Al5W (R32), +2.4% [1-100] uniaxial strain by LDA (VWN) -> density of states N(E) averaged over approximately E_F ± 0.2 eV 0.261 states/eV per atom
GaTi3 (I4/mmm) by r2SCAN+D3(BJ)-ATM -> density of states N(E) averaged over approximately E_F ± 0.2 eV 0.843 states/eV per atom, average band velocity magnitude at E_F 2.719 10⁵ m/s
BiSbAs2 (R3m), +1% uniaxial strain along [1-100] by r2SCAN+D3(BJ) -> density of states N(E) averaged over approximately E_F ± 0.2 eV 0.148 states/eV per atom, E_strain 0.629 meV/atom, uniaxial normal stress (compression negative) 0.730 GPa, average band velocity magnitude at E_F 4.808 10⁵ m/s
SnZn2AuNa (I4mm), using the SrAuZn2Sn cell parameters by HSE06 hybrid DFT -> density of states N(E) averaged over approximately E_F ± 0.2 eV 0.338 states/eV per atom
BiCdP (C2) by r2SCAN meta-GGA -> density of states N(E) averaged over approximately E_F ± 0.2 eV 0.026 states/eV per atom
IrNb (P2/m) by DFT-LDA -> density of states N(E) averaged over approximately E_F ± 0.2 eV 0.972 states/eV per atom
TaNi2Ga (P4/mmm), on the lattice of VNi2Ga by DFT-LDA -> density of states N(E) averaged over approximately E_F ± 0.2 eV 0.601 states/eV per atom, average band velocity magnitude at E_F 4.860 10⁵ m/s
Zr3MgC (Pm-3m) by TM -> density of states N(E) averaged over approximately E_F ± 0.2 eV 0.523 states/eV per atom
MgSc2Pd3 (P4/mmm), at 2.5 GPa by MS-PBEl (remark: doubtful) -> density of states N(E) averaged over approximately E_F ± 0.2 eV 0.461 states/eV per atom
ordered Ga0.5Al0.5Bi (R3m) by vdW-DF3-opt2 -> density of states N(E) averaged over approximately E_F ± 0.2 eV 0.065 states/eV per atom
MnCoP4 (P2/m), on the lattice of MnRuP4 by r2SCAN meta-GGA -> density of states N(E) averaged over approximately E_F ± 0.2 eV 0.175 states/eV per atom, spin polarization around the Fermi energy -51.12 %, max. atomic spin moment m_s 0.821 μ_B
RuIrW2 (I4/mmm) by r2SCAN meta-GGA -> density of states N(E) averaged over approximately E_F ± 0.2 eV 0.718 states/eV per atom, average band velocity magnitude at E_F 6.222 10⁵ m/s
Al5ZrTaTi (P4/mmm) by WC -> density of states N(E) averaged over approximately E_F ± 0.2 eV 0.398 states/eV per atom
Zr2S (P6_3/mmc), +1.5% [0001] uniaxial strain, lateral dimensions fixed by r2SCAN meta-GGA -> density of states N(E) averaged over approximately E_F ± 0.2 eV 0.422 states/eV per atom, E_strain 3.833 meV/atom, uniaxial normal stress (compression negative) 3.852 GPa
ZrIr2Zn (Fm-3m), on the lattice of ZrCu2Zn by optB88-vdW -> density of states N(E) averaged over approximately E_F ± 0.2 eV 0.129 states/eV per atom
InZn2YMg (I-4m2) by HSE06 hybrid DFT -> density of states N(E) averaged over approximately E_F ± 0.2 eV 0.433 states/eV per atom
Fe2YGeSi (I4mm) by r2SCAN+SOC -> density of states N(E) averaged over approximately E_F ± 0.2 eV 0.526 states/eV per atom
Mn4C5 (I4/m) by r2SCAN meta-GGA -> density of states N(E) averaged over approximately E_F ± 0.2 eV 0.388 states/eV per atom, spin polarization around the Fermi energy 42.13 %, max. atomic spin moment m_s 2.338 μ_B
IrW (P4/mmm) by LAK -> density of states N(E) averaged over approximately E_F ± 0.2 eV 0.396 states/eV per atom, average band velocity magnitude at E_F 8.190 10⁵ m/s
Zn2Au2YMg (P-3m1) by HSE12s -> density of states N(E) averaged over approximately E_F ± 0.2 eV 0.399 states/eV per atom
BiSc2Se (R-3m) by HSE06 hybrid DFT -> density of states N(E) averaged over approximately E_F ± 0.2 eV 0.419 states/eV per atom, average band velocity magnitude at E_F 5.386 10⁵ m/s, Voigt–Reuss–Hill shear modulus 45.51 GPa, Young's modulus E in the Hill approximation 113.6 GPa, C11 128.6 GPa, C12 36.70 GPa
BaPtZn (P63/mmc), +2% uniaxial strain along [11-20], other dimensions held by r2SCAN meta-GGA -> density of states N(E) averaged over approximately E_F ± 0.2 eV 0.406 states/eV per atom, E_strain 2.965 meV/atom, uniaxial normal stress (compression negative) 1.837 GPa
Zr2Ir (I4/mcm), +1.5% shear strain between [100] and [001] by HSE06 hybrid DFT -> density of states N(E) averaged over approximately E_F ± 0.2 eV 0.699 states/eV per atom, E_strain 0.696 meV/atom, shearing stress 0.736 GPa
PtNb2S4Se2 (P3m1) by SCAN -> density of states N(E) averaged over approximately E_F ± 0.2 eV 0.474 states/eV per atom